## BaSb2B2O7 (R32)
DFT-PBEsol results
E$_{f}$: -2.17 eV atom⁻¹

## Mg$_{2}$BeZnSe$_{4}$ (I$\bar{4}$2m)
HISS+SOC results
V/N: 22.7 Å3/atom